Simulation summary

Co1 Ni3 Si4 V4 (Pmm2) by HISS → electronic DOS in a window of about ±0.4 eV centered on the Fermi energy 0.267 states/eV per atom